Simulation summary

Compound	System	Theory	Remark	Result
interstitial N2 in amorphous In-Zn-O (In:Zn = 1:5)	void-adjacent site where it sits as molecular N2 in charge state 0, one N bonded to Zn at 2.48 Å and the other to no metal, EF at the CBM, relative to N2 gas	DFT (r2SCAN)	a learned potential made the glass; not checked against measurements; without dispersion; one site in one model	E_f (q = 0) 1.84 eV
CH2NC adsorbed on Ni-terminated δ-Ni2Si(100) (axes b < a < c)	-	RPBE//rev-vdW-DF2	the same calculation in rev-vdW-DF2 missed its lab check	reaction energy to form it from the gases CH4, NH3 and H2 4.10 eV